KRbHgTe (space group F-43m) / B3LYP / theoretical band gap: 2.80 eV
LiHSe (space group Cc), -1.6% uniaxial strain along [001] / optB88-vdW / theoretical band gap: 2.61 eV
Zn2GeTe4 (space group I-4) / WC / theoretical band gap: 0.40 eV
CrTa2Ti2 (space group P-1) / optPBE-vdW / theoretical band gap: 0.00 eV